Computed values

1. Hf3SnO8 [I-42m]: DFT-r2SCAN (remark: doubtful: the cell and its end members may not have kept one structure) mixing energy relative to HfO2 and SnO2 in the P42/nmc structure -12.95 meV per atom
2. SnHfO4 [I4_1/a]: PET-OMat-S (machine-learned potential) (remark: doubtful: the cell and its end members may not have kept one structure) mixing energy relative to HfO2 and SnO2 in the P42/nmc structure -13.81 meV per atom